Crystal	Case	Method	Remark	Result
amorphous SiO₂ with 4.1×10¹⁴ OH/cm²	reaction O-H* + Ti(NMe2)4 → O-Ti(NMe2)3* + HNMe2 (Ti(NMe2)4 = tetrakis(dimethylamido)titanium) at a full inhibitor layer of acetic acid (bound by AcOH + OH* → C2H3O2* + H2O; 3.4 per nm²), 1.45 nm² slab cell, gas phase at 10 Pa	transition-state theory on r²SCAN+rVV10	not checked against measurements; from a constrained structure, not a true saddle; one patch of a glass that a learned potential made; the slab has a lower form; with estimated vibrations	log10 of the prefactor of the reaction from the adsorbed state in s⁻¹ at 250 °C 9.8; common logarithm of the forward reaction rate coefficient (per second, from the adsorbed state) at 250 °C 1.5
amorphous indium gallium zinc oxide with an atomic ratio of In:Ga:Zn = 3:1:1	O atom (neighbours Ga at 1.91 Å (which has 4 O), Zn at 2.01 Å (4 O), Zn at 2.02 Å (4 O), In at 2.47 Å (6 O)), pristine, quenched model 1, 1 eV broadening, energies calibrated against the measured ZnO peak	r²SCAN with half a core hole	such values missed their lab check; a learned potential made the glass	E_onset (O K-edge, σ = 0.25 Mb) 532.08 eV; O K-edge absorption centroid position in the 528–548 eV window 538.59 eV; X-ray energy at which the O K-edge absorption has its only peak 536.8 eV
a-In-Ga-Zn-O (In:Ga:Zn = 1:4:1) containing an H_i defect	q = +1, hydroxyl with O–Zn = 2.01 Å and O–Ga = 2.01 Å, next O at 2.23 Å from H	DFT (r2SCAN)	a learned potential made the glass; this method's wavenumbers just missed their lab check	harmonic wavenumber of the O–H stretching mode 3740 cm-1; O–H distance 0.966 Å; net atomic charge of H from Bader analysis 0.56 e
gas-phase reaction CH3C(O)CHCO → CH3C(CH)O + CO	-	CCSD(T)//PBE0-D3(BJ)	not checked against measurements; a ground state's spin is unsure	Δ_rH(298 K) 306.9 kJ mol⁻¹
hydroxylated monoclinic HfO2(-111), with 2.3 terminal OH and 2.3 bridging OH per nm²	etch step *Hf + *OH + HF(g) → *Hf-F + H2O(g) (HF turning OH into H2O), 1.31 nm² cell	r²SCAN+rVV10	the saddle covers only a later part of the step	r(Hf-F) at the TS, bond formed 2.76 Å; r(O-H) at the TS, bond formed 0.97 Å; F-H separation at the saddle point (bond broken in the reaction) 2.27 Å; O-Hf separation at the saddle point (bond broken in the reaction) 2.23 Å; lower bound on the imaginary-mode wavenumber of the transition state 85 cm-1
gas-phase silylation reaction Ga(CH₃)₃ + Si₂H₆ → Ga(SiH₃)(CH₃)₂ + SiH₃CH₃	-	ωB97X-D3(BJ)	-	entropy change from separated reactants to the transition state on the singlet potential energy surface at 298 K and 1 bar -180.5 J/(mol K); ZPVE term in the enthalpy barrier for the singlet channel with respect to infinitely separated reactants 13.9 kJ mol⁻¹
uncovered (0001) face of ruthenium	C atom (in C13H17HfO; bonded to 3 H and C; C-C 1.47 Å) of reacted Hf(MeCp)2Me(OMe) (split into C13H17HfO (on Ru) and CH3 (on Ru)), coverage = 0.63/nm2	r²SCAN+rVV10	other products may be lower	minimum C–H bond length 1.09 Å; longest C-H bond distance 1.13 Å; vertical distance above the highest heavy atom of the adsorbate-free surface 2.7 Å
the gas-phase dissociative electron attachment e⁻ + SiOF(OH) → SiOF⁻ + OH	-	B2GP-PLYP-D3(BJ)//ωB97X-D3(BJ)	not checked against measurements	0 K thermochemical threshold energy 2.43 eV
amorphous InGaZnO₄	O atom (bonded to 1 Ga and 3 Zn; 2.39 Å from the defect) at interstitial H (charge +1; as a hydroxyl; nearest metals Zn at 2.3 Å, Zn at 2.3 Å, Zn at 2.5 Å, In at 2.6 Å and Ga at 2.9 Å)	DFT (r2SCAN)	not checked against measurements; a learned potential made the glass; without the cell's charged background, about 0.2 eV higher per unit of positive charge; with the core hole its sign may differ	initial-state oxygen 1s core-electron binding energy minus its mean value in the film without defects -0.14 eV; initial-state ΔBE(O 1s) vs. the same atom without the defect 0.12 eV
pair of neutral I and Tl atoms in vacuum	lowest electronic state located, positive if the negative end points away from Tl	scalar-relativistic r²SCAN	-	dipole moment at a separation of 0.4 Å -2.12 D; dipole moment at a separation of 0.45 Å -2.40 D; dipole moment at a separation of 0.5 Å 0.19 D; dipole moment at a separation of 0.6 Å -0.88 D; dipole moment at a separation of 0.7 Å -0.75 D; dipole moment at a separation of 0.8 Å 1.43 D
junction with 4 atomic layers of NaCl-type TaC(001) sandwiched between bcc Mo(110) electrodes	bottom-to-top order, 7:5:7 commensurate interface supercell (surface cells per layer), max. strain 0.8%, layer-to-layer twist of close-packed rows 9°, then 9°	r²SCAN + Landauer transport	this method missed its lab check on sharp joins of pure metals; an idealized interface	areal resistance 2.68 fΩ m²; mean electron reflection probability 75.6 %; Landauer conductance per unit area 0.2820 ×10¹⁵ S/m²
Ni(NO) adsorbed on Ni(111)	-	optB88-vdW//rev-vdW-DF2	the same calculation in rev-vdW-DF2 missed its lab check; a ligand is bound by another atom than usual	formation energy relative to Ni(s), NH₃(g), H₂O(g) and H₂(g) 2.63 eV
amorphous In₂O₃	O atom (bonded to 3 In at 2.09 to 2.12 Å), quenched structure 3, no defects	DFT (r2SCAN)	such values missed their lab check; a learned potential made the glass	electric quadrupole coupling constant C_Q of the O-17 nucleus 4.08 MHz; η (EFG) 0.58
gas-phase ligand exchange between Al(CH₃)₃ and Si₂H₆ to form AlH(CH₃)₂ and CH₃SiH₂SiH₃	-	PW6B95-D3(BJ)//ωB97X-D3(BJ)	not checked against measurements	enthalpy barrier at 298 K with respect to the free reactants on the singlet potential energy surface 75.6 kJ mol⁻¹
slab model of the tetragonal HfO₂ (101) surface (P42/nmc, free-standing, 6 cation layers)	bare slab with 2 Nd replacing surface-layer Hf and 1 oxygen vacancy per 45 Å² in-plane cell, indices in the 3.6 × 3.6 × 5.2 Å basis	LDA on r²SCAN+rVV10 geometries	not checked against measurements; the doped film is only metastable	solution energy (taking up hexagonal Nd2O3 and giving off monoclinic HfO2) -1.112 eV per Nd; vacuum-level offset of the doped film minus that of the undoped film (dopant-side face relative to the opposite face) -0.35 eV
a regular O atom near the interface of amorphous Al2O3 on amorphous InGaZnO4	3.1 Å into the amorphous Al2O3 from interface 2, total charge +1, reaction: O-H → H on another O, sought towards the channel's middle	hybrid DFT (HSE06)	one path at one site in one model; may include a change elsewhere in the stack; not checked against measurements	forward energy barrier 0.12 eV
(Gd,Sc):ZrO₂, tetragonal P42/nmc, 6.25% Gd plus 6.25% Sc cation-site substitution with compensating vacancies on 3.12% of O sites	relaxed lattice parameters and positions (zero stress), one Zr₂₈Gd₂Sc₂O₆₂ SQS, no configurational averaging	hybrid DFT (HSE06)	not checked against measurements; the tetragonal cell is distorted, and is tetragonal only on average	orientationally averaged ε_∞ 4.63
gas-phase dissociative ionization e⁻ + IMe → C5H7N2 (SMILES [CH2]n1[c-][n+](C)cc1) + H⁺ + 2 e⁻	parent molecule: 1,3-dimethylimidazol-2-ylidene	B2GP-PLYP-D3(BJ)//ωB97X-D3(BJ)	this method's mean absolute error is over its lab check's limit	0 K thermochemical threshold energy 17.55 eV
dissociative ionization of gaseous Ga(NH₂) to Ga + NH₂⁺ + 2 e⁻ by electron impact	-	ωB97M-V//ωB97X-D3(BJ)	not checked against measurements	0 K thermochemical threshold energy 14.77 eV
gaseous Mo(NtBu)2Me	name: bis(tert-butylimido)(methyl)molybdenum	binary-encounter-Bethe (BEB) theory on Hartree-Fock orbitals with an ωB97M-V threshold	not checked against measurements; Hartree-Fock's electronic state may differ from DFT's	Maxwell-averaged electron ionisation rate coefficient ⟨σv⟩ at T_e = 2 eV 9.3e-16 m³/s; Maxwell-averaged electron ionisation rate coefficient ⟨σv⟩ at T_e = 3 eV 6.5e-15 m³/s; Maxwell-averaged electron ionisation rate coefficient ⟨σv⟩ at T_e = 5 eV 4.1e-14 m³/s; Maxwell-averaged electron ionisation rate coefficient ⟨σv⟩ at T_e = 10 eV 2.1e-13 m³/s
CH₂NH₂(a) → CH₂(a) + NH₂(a) on the molybdenum (111) surface	-	r²SCAN+rVV10//rev-vdW-DF2	the same calculation in rev-vdW-DF2 missed its lab check	transition-state energy relative to the adsorbed reactant 0.92 eV
Cl/Si(001)-(2×1)	band of the antisymmetric Si-Cl stretch of Cl bonded to Si (2 modes per cell) at the reacting site after the step SiCl2(g) + Cl* → SiCl3* (at a surface Si atom), 2.4 nm² surface cell	r²SCAN+rVV10	the product may have lower forms	intensity-weighted ⟨ν̃_harm⟩ 588 cm-1
bare (110) surface of rutile TiO₂	reaction Ti(CH3COO)2* + CH3COOH(g) → Ti(CH3COO)3* + H* (on O) at a top Ti atom (originally bonded to 5 O), 1.15 nm² supercell	ωB97M-V//r²SCAN+rVV10	not checked against measurements; a state may be metastable; sensitive to the slab's thickness	energy change on ligand uptake -0.64 eV
C–H activation step C5H6(a) → C5H5(a) + H(a) on rhodium (111)	-	rev-vdW-DF2	this method missed its lab check	transition-state energy relative to the adsorbed reactant 0.27 eV; TS energy vs. gas-phase reactant -2.02 eV